{"formula": "vapor-phase ligand metathesis of MoO2Cl2 with Zn(C2H5)2 giving MoO2(C2H5)Cl and Zn(C2H5)Cl", "xc": "ωB97X-D3(BJ)", "entropy of activation at 298 K and 1 bar (singlet pathway, from separated reactants) [J/(mol K)]": -186.3, "ZPE(TS) − ΣZPE(isolated reactants) for the singlet path [kJ mol⁻¹]": 3.1}
{"formula": "abstraction reaction AlCl3 + SiH3 → AlCl2 + SiH3Cl in the gas phase", "xc": "ωB97X-D3(BJ)", "doublet TS entropy relative to isolated reactants (T = 298 K, p = 1 bar) [J/(mol K)]": -145.2, "ZPE(TS) − ΣZPE(isolated reactants) for the doublet path [kJ mol⁻¹]": 9.2}
{"formula": "vapor-phase ligand metathesis of WCl5 with SiH(CH3)3 giving WHCl4 and SiCl(CH3)3", "xc": "ωB97X-D3(BJ)", "doublet TS entropy relative to isolated reactants (T = 298 K, p = 1 bar) [J/(mol K)]": -171.6, "ZPE(TS) − ΣZPE(isolated reactants) for the doublet path [kJ mol⁻¹]": 4.9}
{"formula": "WO2Cl2 + CO → WOCl2 + CO2 (O transfer, gas phase)", "xc": "ωB97X-D3(BJ)", "S(TS) − S(separated reactants) at 298 K and 1 bar on the triplet path [J/(mol K)]": -124.9, "ΔE_ZPE (triplet TS minus separated reactants) [kJ mol⁻¹]": 0.9}
{"formula": "the gas-phase protolysis TaF5 + N2H4 → Ta(NH2NH)F4 + HF", "xc": "ωB97X-D3(BJ)", "entropy of activation at 298 K and 1 bar (singlet pathway, from separated reactants) [J/(mol K)]": -170.2, "ZPE(TS) − ΣZPE(isolated reactants) for the singlet path [kJ mol⁻¹]": -4.7}
{"formula": "gas-phase reaction Ru(C2H5)Cp(CO)2 + SiF(OSiH3)3 → RuCpF(CO)2 + Si(OSiH3)3(CH2CH3)", "case": "second reactant: a molecular model of a fluoride; surface modeled: silica", "xc": "ωB97X-D3(BJ)", "entropy of activation at 298 K and 1 bar (singlet pathway, from separated reactants) [J/(mol K)]": -218.2, "ZPE(TS) − ΣZPE(isolated reactants) for the singlet path [kJ mol⁻¹]": 0.4}
{"formula": "gas-phase ligand exchange Cu(dmap)2 + AlH3 → CuH(dmap) + AlH2(dmap)", "case": "dmap: 1-dimethylamino-2-propoxide", "xc": "ωB97X-D3(BJ)", "doublet TS entropy relative to isolated reactants (T = 298 K, p = 1 bar) [J/(mol K)]": -176.3, "ZPE(TS) − ΣZPE(isolated reactants) for the doublet path [kJ mol⁻¹]": 16.0}
{"formula": "vapor-phase ligand metathesis of Ni(CH2CHCH2)2 with Si2H6 giving NiH(CH2CHCH2) and CH2CHCH2SiH2SiH3", "xc": "ωB97X-D3(BJ)", "entropy of activation at 298 K and 1 bar (singlet pathway, from separated reactants) [J/(mol K)]": -165.6, "ZPE(TS) − ΣZPE(isolated reactants) for the singlet path [kJ mol⁻¹]": 7.8}
{"formula": "the gas-phase oxidative addition Ir(MeCp) + H2O → IrH(MeCp)(OH)", "xc": "ωB97X-D3(BJ)", "entropy of activation at 298 K and 1 bar (singlet pathway, from separated reactants) [J/(mol K)]": -161.6, "ZPE(TS) − ΣZPE(isolated reactants) for the singlet path [kJ mol⁻¹]": -0.8}
{"formula": "the gas-phase addition VOCl3 + CH3OH → V(CH3O)(OH)Cl3", "xc": "ωB97X-D3(BJ)", "entropy of activation at 298 K and 1 bar (singlet pathway, from separated reactants) [J/(mol K)]": -159.0, "ZPE(TS) − ΣZPE(isolated reactants) for the singlet path [kJ mol⁻¹]": -8.1}
{"formula": "gas-phase reaction HfCpCl3 + Si(OH)(NH2)3 → Hf(OSi(NH2)3)Cl3 + CpH", "case": "second reactant: a molecular model of a silanol on nitride; surface modeled: silicon nitride", "xc": "ωB97X-D3(BJ)", "remark": "another of the model's groups binds in the highest saddle, which may lie too low", "entropy of activation at 298 K and 1 bar (singlet pathway, from separated reactants) [J/(mol K)]": -221.8, "ZPE(TS) − ΣZPE(isolated reactants) for the singlet path [kJ mol⁻¹]": -7.6}
{"formula": "gas-phase reaction Si(CH3)2(N(CH3)2)2 + cyclo[NHSiH2NHSiH2] → Si(CH3)2(N(CH3)2)(cyclo[NSiH2NHSiH2]) + HN(CH3)2", "case": "second reactant: a molecular model of a silazane ring of two Si; surface modeled: silicon nitride", "xc": "ωB97X-D3(BJ)", "remark": "a structure keeps a stray imaginary mode", "entropy of activation at 298 K and 1 bar (singlet pathway, from separated reactants) [J/(mol K)]": -197.4, "ZPE(TS) − ΣZPE(isolated reactants) for the singlet path [kJ mol⁻¹]": 9.6}